Calculations on cubic intermetallic AuInAl (F-43m, #216) (spin-orbit: if heavy) with the bands' velocities (r²SCAN, with PBEsol's spin-orbit correction) yield a plasma energy in r2SCAN, with any correction for spin-orbit coupling of 7.28 eV.